## Ba₂ScP₂ (C2/c), point defect Nᵢ⁰, 30-atom cell
r2SCAN results
largest displacement of a host atom: 0.375 Å

## TaSe₄ (C2/c), point defect Arᵢ⁰, 30-atom cell
r2SCAN results
largest displacement of a host atom: 0.142 Å

## YAgPd₆O₈ (Pm3̄), point defect Oᵢ⁰, 32-atom cell
r2SCAN results
largest displacement of a host atom: 0.354 Å

## ordered GaAs₀.₂₅Sb₀.₇₅ (P4̄m2), point defect Cuᵢ⁰, 32-atom cell
r2SCAN results
largest displacement of a host atom: 0.142 Å

## Li2NiCuO4 (P2/m), neutral Li interstitial, 32-atom cell
r2SCAN results
largest displacement of a host atom: 0.817 Å

## Ba₂SrB₂O₆ (C2/m), point defect Cuᵢ⁰, 33-atom cell
r2SCAN results
largest displacement of a host atom: 0.549 Å

## La5PSe4 (I4/mmm), neutral Se interstitial, 30-atom cell
r2SCAN results
largest displacement of a host atom: 2.713 Å

## Hf₄GaSnN₂ (P6̄m2), point defect Oᵢ⁰, 32-atom cell
r2SCAN results
largest displacement of a host atom: 0.220 Å

## ordered Mg₀.₃₇₅Zn₀.₆₂₅S (P3m1), point defect Sᵢ⁰, 48-atom cell
r2SCAN results
largest displacement of a host atom: 1.231 Å

## SrRuCoO₆ (P312), point defect Ruᵢ⁰, 27-atom cell
r2SCAN results
largest displacement of a host atom: 0.340 Å

## KGdPdO3 (C2/m), neutral Pd interstitial, 36-atom cell
PBEsol results
largest displacement of a host atom: 0.766 Å

## Cr₂AgS₄ (I4₁/amd), point defect Heᵢ⁰, 28-atom cell
r2SCAN results
remark: doubtful: the cell, or its vacuum, may be too small for this result
largest displacement of a host atom: 0.802 Å